First-principles data

Formula  System  Functional  Remark  Effective coordination of O atoms  Average length of bonds to O [Å]
antipolar o-Hf0.5Zr0.5O2 (Pbca) with 6.25% Al cation substitution compensated by 1.56% vacancies on the O sublattice  -2% biaxial strain relative to the polar phase's (001) plane, lowest-energy orientation for this phase, one Hf15Zr15Al2O63 SQS cell  r²SCAN+rVV10  -  3.3  2.117
Ca-doped tetragonal (P42/nmc) Hf0.5Zr0.5O2 with Ca on 6.25% of cation sites and compensating vacancies on 3.12% of O sites  fully relaxed, single Hf15Zr15Ca2O62 SQS  r²SCAN+rVV10  the tetragonal cell is distorted, and is tetragonal only on average  3.5  2.149
Ba-doped tetragonal (P42/nmc) Hf0.5Zr0.5O2 with Ba on 3.12% of cation sites and compensating vacancies on 1.56% of O sites  +2% biaxial strain relative to the polar phase's (001) plane, lowest-energy orientation for this phase, one Zr16Hf15BaO63 SQS cell  r²SCAN+rVV10  the tetragonal cell is distorted, and is tetragonal only on average  3.1  2.134
cerium-doped tetragonal-phase Hf0.5Zr0.5O2 (P42/nmc), doping level 12.5% of cation sites  -2% biaxial strain relative to the polar phase's (111) plane, lowest-energy orientation for this phase, one Hf14Zr14Ce4O64 SQS cell  r²SCAN+rVV10  the tetragonal cell is distorted, and is tetragonal only on average  3.3  2.153
cation-codoped polar orthorhombic ZrO2 containing Al (6.25% of cation sites) and Ta (6.25% of cation sites)  fully relaxed, single Zr28Al2Ta2O64 SQS  r²SCAN+rVV10  -  3.3  2.116
Pca2₁ Hf0.5Zr0.5O2 with 3.12% Sr on cation sites, compensated by vacancies on 1.56% of O sites  (111) film, +3% biaxial strain, one Zr16Hf15SrO63 SQS  r²SCAN+rVV10  -  3.2  2.147
Bi-doped tetragonal (P42/nmc) Hf0.5Zr0.5O2 with Bi on 18.8% of cation sites and compensating vacancies on 4.69% of O sites  fully relaxed, single Hf13Zr13Bi6O61 SQS  r²SCAN+rVV10  the tetragonal cell is distorted, and is tetragonal only on average  3.3  2.160
Mn-doped tetragonal (P42/nmc) Hf0.5Zr0.5O2 with Mn on 3.12% of cation sites and compensating vacancies on 1.56% of O sites  fully relaxed, single Zr16Hf15MnO63 SQS  r²SCAN+rVV10  -  3.3  2.145